First-principles data

Formula, Symmetry, System, Theory, Work function [eV]
YGa3, R-3m, "(0001) surface, 9.2 Å film", r2SCAN, 3.66
(010)-oriented NbMo4 surface, Fmmm, 9.0 Å film, HSE06, 4.58
(100)-oriented CaIrFeGe2 surface, I-4m2, 4.1 Å film, PBEsol, 4.02
(11-20)-oriented SrMgZn surface, P-6m2, 4.8 Å film, PBEsol, 3.01
(001)-oriented MgRh2Si surface, Cmcm, 7.0 Å film, r2SCAN+rVV10, 3.99
W2Fe3P, P63/mmc, "(10-10) surface, 8.2 Å film", PBEsol, 4.77
(11-20)-oriented La2NiCuGe2 surface, P-6m2, 8.3 Å film, MS1, 3.59
(100)-oriented Zr2PdH2 surface, I4/mmm, 7.9 Å film, r2SCAN+D3(BJ)-ATM, 3.85